{"compound": "rhombohedral TlY3O6", "space_group": "R-3", "method": "r²SCAN", "electronic part of the relative permittivity at the r²SCAN level": 4.16}
{"compound": "hexagonal SrPd4Ga6", "space_group": "P-6m2", "method": "r²SCAN", "rigidity modulus [GPa]": 34, "Young's modulus [GPa]": 92}
{"compound": "tetragonal CuZn2AlSe4", "space_group": "I-42m", "method": "r2SCAN+rVV10", "pressure coefficient of the mean refractive index [10⁻³ per GPa]": -2.97, "maximum stress-optic constant C [per TPa]": 26.23, "max. AOFM for longitudinal acoustic waves [10⁻¹⁵ s³/kg]": 8.50, "maximum Brillouin figure of merit n⁷p²/(ρv) [10⁻⁹ m² s/kg]": 47.0}
{"compound": "Ti2InN MAX phase", "method": "Meep, on r2SCAN", "extinction ratio of the wire-grid polariser at a wavelength of 365 nm [dB]": 25.4, "transmittance of the wire-grid polariser at a wavelength of 365 nm [%]": 65}
{"compound": "(11-20)-oriented rhombohedral Sr3MgSi8 surface", "space_group": "R32", "method": "r²SCAN", "γ_surf [J/m2]": 0.75}
{"compound": "Ga3AlN4", "space_group": "Pm", "method": "DD-r2SCANH with spin-orbit coupling", "Eg^dir − Eg (DD-r2SCANH) [eV]": 0.00}
{"compound": "211 MAX phase Zr2AlC", "method": "r²SCAN", "magnetic moment per atom [μB/atom]": 0.00}
{"compound": "cubic C4A3", "space_group": "I-43m", "method": "r²SCAN", "lattice thermal conductivity along the a axis at 300 K from the Boltzmann transport equation with r2SCAN [W m-1 K-1]": 6.15, "BTE-calculated b-direction phonon thermal conductivity κph at 300 K in r2SCAN [W m-1 K-1]": 6.15, "c-axis lattice thermal conductivity at 300 K from the Boltzmann transport equation with r2SCAN [W m-1 K-1]": 6.15, "Λ50 at 300 K (phonon BTE, r2SCAN) [nm]": 50.6, "r2SCAN-BTE orientationally averaged lattice thermal conductivity at 300 K in the isotopically pure limit [W m-1 K-1]": 6.76, "four-phonon scattering fraction for heat-carrying modes at 300 K from the Boltzmann transport equation with r2SCAN [%]": 6.7}
{"compound": "hexagonal Sm3CuSiS7", "space_group": "P63", "method": "r2SCAN+rVV10", "atomic volume [A^3/atom]": 20.7}
{"compound": "rhombohedral Pt3Se4", "space_group": "R-3m", "method": "r²SCAN", "atomic volume [A^3/atom]": 20.8}
{"compound": "hexagonal TcRh", "space_group": "P-6m2", "method": "r²SCAN", "atomic volume [A^3/atom]": 13.8}
{"compound": "wurtzite InP", "space_group": "P63mc", "method": "r2SCAN+rVV10", "r2SCAN Boltzmann-transport lattice thermal conductivity κl along the best-conducting direction at 300 K [W m-1 K-1]": 59.77}
{"compound": "anti-CdI2-type Ti2O", "space_group": "P-3m1", "system": "(0001) surface", "method": "r²SCAN", "γ_surf [J/m2]": 1.81}
{"compound": "orthorhombic SrCd2O3", "space_group": "Immm", "method": "r²SCAN", "calculated energy band gap [eV]": 0.51}
{"compound": "(010)-oriented monoclinic calcium pyrotantalate surface", "space_group": "C2/m", "method": "r²SCAN", "γ_surf [J/m2]": 0.86}
{"compound": "Y4MnTe7", "space_group": "Cm", "method": "r²SCAN", "magnetic moment per atom [μB/atom]": 0.00}